Simulation summary

formula & symmetry & case & functional & result \\
\hline
orthorhombic TaLiS$_3$ & Pnma & +3% biaxial strain in (010), no Poisson relaxation & CAM-B3LYP & theoretical band gap E$_g$ 4.6 eV \\
RuSi3O8 & Immm & - & DFT (PBEsol) & formation energy from the elements -2.3 eV/atom \\